Computed values

Formula & Symmetry & Case & Theory & Calculated band gap [eV] & lab value \\
\hline
MgLa$_2$ & No. 123 & (110) facet, 7.9 Å film & DFT-PBEsol & 0.00 & - \\
PtNb$_2$S$_4$Se$_2$ & No. 12 & 2D sheet, 2 layers & r2SCAN+SOC & 0.00 & - \\
Rh$_8$Sn & No. 139 & (110) facet, 11.5 Å film & DFT-HSE06 & 0.00 & - \\
Hg$_2$ZnS$_3$ & No. 36 & (100) facet, 6.0 Å film & HISS & 2.92 & - \\
As2SeSBr2 & Pm & - & DD-r2SCANH & 1.87 & - \\
Sc2O2ClBr & Pmm2 & - & GW (G0W0 from r2SCAN) & 6.53 & - \\
ZnMoO4 & C2/c & sheet, 1 layer & HISS & 5.18 & bulk ZnMoO4 (wolframite, P2/c): band gap 3.22 eV \\
Nb$_8$Pt & - & (110)-oriented film, about 14 Å thick, with Ta for the outermost Nb & DFT-r2SCAN & 0.00 & - \\